compound; symmetry; system; theory; result
lithium antimonate(11-20) slab; No. 167; film thickness 7.8 Å; HSE06; computed band-gap energy 2.8 eV
Nb-Pd compound NbPd2; No. 139; (110) face, film thickness 7.1 Å; optB88-vdW; DOS within ~0.2 eV of E_F 0.820 states/eV per atom